Within LDA, ZrO2, polar orthorhombic Pca21 structure, O sublattice 1.56% vacant with no charge compensation (zero stress, Zr32O63 supercell, lowest-energy unconstrained polarization switching path found for 32 formula units) (remark: not checked against measurements; a path that begins at a vacancy wasn't tried) is found to have an activation barrier for ferroelectric switching of 36.3 meV per formula unit.
Within PBEsol, orthorhombic Pca2_1 Hf0.5Zr0.5O2 doped with Si on 6.25% of the cation sites, with uncompensated vacancies on 3.12% of the O sites (σ = 0, one Hf15Zr15Si2O62 SQS supercell, coherent polarization reversal with polar/spacer layer exchange) (remark: not checked against measurements; the polar phase is strongly distorted) is found to have an activation barrier for ferroelectric switching of 37.1 meV per formula unit, an energy of the switched state relative to the initial state, with the dopant sites unchanged of 22.2 meV per formula unit and a ½ΔP on switching, c-axis component of 38.7 μC/cm².
Mg-doped wurtzite Al0.75Sc0.25N with 12.5% cation substitution and compensating N vacancies on 4.17% of N sites (zero pressure, single Al30Sc12Mg6N46 SQS realization, lowest switching path found with all atoms free to move independently, 48 f.u.) was studied in PBEsol (remark: not checked against measurements), where its activation barrier for ferroelectric switching equals 16.9 meV per formula unit.
wurtzite GaN with Sc on 33.3% of the cation sites, with the dopants confined to every second basal plane (stress-free, Ga32Sc16N48 cell, lowest unconstrained path found for polarization reversal in 48 formula units) was studied in LDA (remark: not checked against measurements), where its activation barrier for ferroelectric switching equals 87.5 meV per formula unit.
Within r2SCAN+rVV10, Mg-substituted wurtzite ZnO (66.7% cation-site substitution) ((0001) film biaxially strained by 0%, one Mg32Zn16O48 SQS, P reversal in 48 f.u., lowest path found, path unconstrained) (remark: not checked against measurements) is found to have an activation barrier for ferroelectric switching of 59.2 meV per formula unit.
magnesium-doped Hf0.5Zr0.5O2 in the polar Pca2_1 phase, Mg on 3.12% of cation sites with compensating V_O on 1.56% of O sites ((111) film, -2% biaxial strain, Zr16Hf15MgO63 SQS cell, homogeneous polarization switching via the tetragonal phase) was studied in r2SCAN+rVV10 (remark: not checked against measurements; the tetragonal structure is distorted), where its activation barrier for ferroelectric switching equals 42.3 meV per formula unit, its energy of the switched state relative to the initial state, with the dopant sites unchanged equals 13.9 meV per formula unit, its ½ΔP on switching, c-axis component equals 52.5 μC/cm² and its out-of-plane spontaneous polarisation equals 31.4 μC/cm².
GaN (wurtzite), Mg content 8.33% and Si content 8.33% of cation sites (zero stress, one Ga40Mg4Si4N48 SQS supercell, coherent switching path through the planar layered-hexagonal structure) was studied in r2SCAN+rVV10 (remark: not checked against measurements), where its activation barrier for ferroelectric switching equals 440.6 meV per formula unit, its energy of the switched state relative to the initial state, with the dopant sites unchanged equals 2.2 meV per formula unit and its ½ΔP on switching, c-axis component equals 134.9 μC/cm².
Within PBEsol, In-substituted wurtzite AlN (8.33% cation-site substitution) ((0001) film biaxially strained by -1%, one Al44In4N48 SQS, P reversal in 48 f.u., lowest path found, path unconstrained) (remark: not checked against measurements) is found to have an activation barrier for ferroelectric switching of 95.7 meV per formula unit.
wurtzite GaN with 25% Sc on the cation sublattice, the Sc atoms filling neighboring basal planes in turn (stress-free Ga36Sc12N48 supercell, coherent polarization reversal via the layered hexagonal structure) was studied in HSE06 on r2SCAN+rVV10 geometries (remark: not checked against measurements), where its activation barrier for ferroelectric switching equals 319.2 meV per formula unit.
Within r2SCAN, orthorhombic Pca2_1 HfO2 doped with Si on 3.12% of the cation sites, with uncompensated vacancies on 3.12% of the O sites (0 GPa, one Hf31SiO62 quasirandom supercell, spatially uniform +P to −P switching, tetragonal pathway) (remark: not checked against measurements; the tetragonal structure is distorted) is found to have an activation barrier for ferroelectric switching of 57.9 meV per formula unit, an energy of the switched state relative to the initial state, with the dopant sites unchanged of 16.3 meV per formula unit and a ½ΔP on switching, c-axis component of 49.2 μC/cm².
Within r2SCAN, polar orthorhombic (Pca21) ZrO2 with Sc on 12.5% of the cation sites and Ta on 12.5% of the cation sites (stress-free, one quasi-random Zr24Sc4Ta4O64 cell, uniform polarization reversal with the polar and spacer layers swapping roles) (remark: not checked against measurements; another path to the same state is lower) is found to have an activation barrier for ferroelectric switching of 53.3 meV per formula unit.
Within PBEsol, polar orthorhombic (Pca21) HfO2 with V on 12.5% of the cation sites and compensating vacancies on 3.12% of the cation sites (stress-free, one quasi-random Hf27V4O64 cell, uniform polarization reversal through the tetragonal structure) (remark: not checked against measurements; the tetragonal structure is distorted) is found to have an activation barrier for ferroelectric switching of 91.1 meV per formula unit, an energy of the switched state relative to the initial state, with the dopant sites unchanged of 47.4 meV per formula unit and a ½ΔP on switching, c-axis component of 40.9 μC/cm².
Within PBEsol, wurtzite-phase Al0.83Sc0.17N in which 4.17% vacancies on the cation sublattice are compensated by 4.17% vacancies on the nitrogen sublattice (zero pressure, single Al38Sc8N46 SQS realization, lowest switching path found with all atoms free to move independently, 48 f.u.) (remark: not checked against measurements) is found to have an activation barrier for ferroelectric switching of 48.6 meV per formula unit.
Within PBEsol, scandium-doped ZrO2 in the polar Pca2_1 phase, Sc on 6.25% of cation sites with compensating V_O on 1.56% of O sites ((111) film, +2% biaxial strain, Zr30Sc2O63 SQS cell, homogeneous polarization switching via the tetragonal phase) (remark: not checked against measurements) is found to have an activation barrier for ferroelectric switching of 25.0 meV per formula unit, an energy of the switched state relative to the initial state, with the dopant sites unchanged of 7.3 meV per formula unit and a ½ΔP on switching, c-axis component of 44.7 μC/cm².
Within PBEsol, polar orthorhombic (Pca21) HfO2 with Mg on 3.12% of the cation sites and compensating vacancies on 1.56% of the O sites ((111) film at 0% biaxial strain, one quasi-random Hf31MgO63 cell, uniform polarization reversal with oxygen crossing the cation planes, through Pbcm) (remark: not checked against measurements) is found to have an activation barrier for ferroelectric switching of 162.6 meV per formula unit, an energy of the switched state relative to the initial state, with the dopant sites unchanged of 0.0 meV per formula unit and a ½ΔP on switching, c-axis component of 66.6 μC/cm².
Within PBEsol, HfO2 in the polar orthorhombic Pca2_1 phase ((001) thin film, +1% biaxial misfit strain, collective polarization reversal with the roles of the polar and spacer layers interchanged) (remark: not checked against measurements) is found to have an activation barrier for ferroelectric switching of 82.4 meV per formula unit and a ½ΔP on switching, c-axis component of 51.1 μC/cm².
Within r2SCAN, polar orthorhombic (Pca21) ZrO2 with Gd on 3.12% of the cation sites, Sc on 3.12% of the cation sites and compensating vacancies on 1.56% of the O sites (stress-free, one quasi-random Zr30GdScO63 cell, uniform polarization reversal through the tetragonal structure) (remark: not checked against measurements) is found to have an activation barrier for ferroelectric switching of 31.8 meV per formula unit, an energy of the switched state relative to the initial state, with the dopant sites unchanged of 9.3 meV per formula unit and a ½ΔP on switching, c-axis component of 47.3 μC/cm².
Within LDA, wurtzite Al0.67Sc0.33N with B on 8.33% of the cation sites ((0001) film at 0% biaxial strain, one quasi-random Al28Sc16B4N48 cell, lowest unconstrained path found for polarization reversal in 48 formula units) (remark: not checked against measurements) is found to have an activation barrier for ferroelectric switching of 50.8 meV per formula unit.
polar orthorhombic (Pca21) ZrO2 with Y on 12.5% of the cation sites and F on 6.25% of the anion sites (stress-free, one quasi-random Zr28Y4O60F4 cell, uniform polarization reversal through the tetragonal structure) was studied in r2SCAN+rVV10 (remark: not checked against measurements; the tetragonal structure is distorted), where its activation barrier for ferroelectric switching equals 44.9 meV per formula unit, its energy of the switched state relative to the initial state, with the dopant sites unchanged equals 18.3 meV per formula unit and its ½ΔP on switching, c-axis component equals 47.2 μC/cm².
Within PBEsol, strontium-doped HfO2 in the polar Pca2_1 phase, Sr on 3.12% of cation sites with compensating V_O on 1.56% of O sites ((001) film with εxx = εyy = +1% in the film plane, one Hf31SrO63 SQS supercell, homogeneous reversal via space group Pbcm, O atoms traversing the cation planes) (remark: not checked against measurements) is found to have an activation barrier for ferroelectric switching of 165.6 meV per formula unit, an energy of the switched state relative to the initial state, with the dopant sites unchanged of -0.1 meV per formula unit and a ½ΔP on switching, c-axis component of 66.7 μC/cm².
polar orthorhombic (Pca21) ZrO2 with Sr on 3.12% of the cation sites and compensating vacancies on 1.56% of the O sites ((111) film at -3% biaxial strain, one quasi-random Zr31SrO63 cell, uniform polarization reversal with oxygen crossing the cation planes, through Pbcm) was studied in r2SCAN (remark: not checked against measurements), where its activation barrier for ferroelectric switching equals 113.5 meV per formula unit, its energy of the switched state relative to the initial state, with the dopant sites unchanged equals -2.3 meV per formula unit and its ½ΔP on switching, c-axis component equals 63.4 μC/cm².
Within LDA, erbium-doped Hf0.5Zr0.5O2 in the polar Pca2_1 phase, Er on 6.25% of cation sites with compensating V_O on 1.56% of O sites (0 GPa, one Hf15Zr15Er2O63 quasirandom supercell, spatially uniform +P to −P switching, tetragonal pathway) (remark: not checked against measurements) is found to have an activation barrier for ferroelectric switching of 39.3 meV per formula unit, an energy of the switched state relative to the initial state, with the dopant sites unchanged of 13.0 meV per formula unit and a ½ΔP on switching, c-axis component of 51.6 μC/cm².
Within HSE06 on r2SCAN+rVV10 geometries, polar orthorhombic HfO2 (space group Pca2_1) with 3.12% of the cations replaced by Gd and 3.12% by Nb (0 GPa, one Hf30GdNbO64 quasirandom supercell, spatially uniform +P to −P switching, tetragonal pathway) (remark: not checked against measurements) is found to have an activation barrier for ferroelectric switching of 67.5 meV per formula unit.
aluminum-doped Hf0.5Zr0.5O2 in the polar Pca2_1 phase, Al on 6.25% of cation sites with compensating V_O on 1.56% of O sites ((001) film biaxially strained by -1%, one Hf15Zr15Al2O63 SQS, P reversal in 32 f.u., lowest path found, path unconstrained) was studied in r2SCAN (remark: not checked against measurements), where its activation barrier for ferroelectric switching equals 28.9 meV per formula unit.